DFT results

Calculations on C substituting for N in Li4NF (I41/a) (1 in 8) with PBEsol yield a total magnetic moment per cell of 0.998 μB and a maximum atom-resolved spin moment of 0.316 μB.

Calculations on the P_S defect in ordered WS0.5Se1.5 (P-3m1, trigonal) (25% P substitution) with PBE (remark: doubtful) yield a total magnetic moment per cell of 0.094 μB and a maximum atom-resolved spin moment of 0.056 μB.

Calculations on O substituting for N (site 2 of 6) in ScAlN2 (P3m1) (1 in 18) with PBEsol yield a total magnetic moment per cell of 0.984 μB and a maximum atom-resolved spin moment of 0.078 μB.

Calculations on the neutral v_S defect in WMoSTe3 (P3m1, trigonal) (24-atom supercell) with r2SCAN+rVV10 (remark: doubtful) yield a total magnetic moment per cell of 0.125 μB and a maximum atom-resolved spin moment of 0.045 μB.

Calculations on the N_C defect in 2H-SiC (substituted fraction x = 1/18) with SCAN (remark: doubtful) yield a total magnetic moment per cell of 0.000 μB and a maximum atom-resolved spin moment of 0.000 μB.

With PBEsol, we obtain for the Ga_Ti defect in TiSiO4 (F-43m, cubic) (substituted fraction x = 1/4) (remark: doubtful) a total magnetic moment per cell of 0.183 μB and a maximum atom-resolved spin moment of 0.018 μB.

Calculations on Ti substituting for Bi in LuBi2O4Cl (P4/mmm) (25% Ti) with PW91 yield a total magnetic moment per cell of 1 μB and a maximum atom-resolved spin moment of 0.839 μB.

With LDA, we obtain for Ge substituting for P in Na2ScCPO7 (P21/m) (1 in 4) a total magnetic moment per cell of 1 μB and a maximum atom-resolved spin moment of 0.097 μB.